CaZnIn4 (Cmcm, No. 63), (110) slab, 8.6 Å thin film; r2SCAN; work function: 3.7 eV
TiMo2S5Se (Cm, No. 8); rVV10; density of states within about 0.2 eV of the Fermi level: 0.444 states/eV per atom
Cs2Ag2HfSe4 (C222), Nb substituting for Hf, 1 in 4; PET-OMat-S (machine-learned potential); substitution energy: 1.8 eV
Mg2Cd5STe6 (Cm), neutral Mg-on-Cd antisite (site 1 of 5), 28-atom cell, from the pure elements; r2SCAN; defect formation energy: -1.2 eV
4H(a)-TaSe2, tantalum-site cadmium (site 3 of 3), on 1 of 12 sublattice sites; rVV10; substitution energy: 2.7 eV
WMo3S4Te4 (Pmm2, No. 25), neutral missing tellurium atom (next to 3 Mo), periodic cell with 24 atoms; r2SCAN+rVV10; mean outward shift of the defect site's first shell of neighbours: -0.067 Å; largest shift of a host atom: 0.079 Å
K2LiSb (Cmcm), Zn substituting for Li, 1 in 8; LDA (remark: doubtful: it includes the strain energy of another functional's geometry); substitution energy: 1.4 eV
ε-InSe (P-6m2, No. 187), selenium-site tantalum (site 2 of 2), on 1 of 16 sublattice sites; GAM (remark: doubtful: the moment doesn't fit the electron count, so bands are partly filled on this k-mesh); calculated gap between filled and empty levels: 0.000 eV